Computed values

Task: estimate the r2SCAN+U+rVV10 result for Cs2GaTiBr6 (space group Immm).
Answer: conduction-band density-of-states effective mass 5.5 m₀, conduction band effective density of states N$_c$ at room temperature 3.2e+20 per cm³, energy of the next same-spin conduction band above the lowest conduction band 0.07 eV, hole effective mass 5.6 m₀, valence-band density-of-states effective mass 5.8 m₀ and 300 K effective density of valence-band states N$_V$ 3.5e+20 per cm³

Task: estimate the r2SCAN+rVV10 result for InBr (space group I41/amd).
Answer: conduction-band density-of-states effective mass 0.69 m₀, conduction band effective density of states N$_c$ at room temperature 1.4e+19 per cm³, spacing of the two lowest CBs 1.05 eV, hole effective mass 0.38 m₀, valence-band density-of-states effective mass 1.5 m₀ and 300 K effective density of valence-band states N$_V$ 4.4e+19 per cm³